r2SCAN run on low-density amorphous structure of InGaZnO₄ at 4.75 grams per cubic centimetre, O atom (bonded to 1 In, 1 Ga and 2 Zn; 3.20 Å from the defect) at interstitial H (charge +1; as a hydroxyl; nearest metals Ga at 2.2 Å, Zn at 2.3 Å, Zn at 2.4 Å, In at 3.1 Å and Ga at 3.1 Å) (remark: such values missed their lab check; a learned potential made the glass; includes a lasting rearrangement of the glass) finished: nuclear quadrupole coupling constant C_Q of ¹⁷O = -2.76 MHz, η (EFG) = 0.80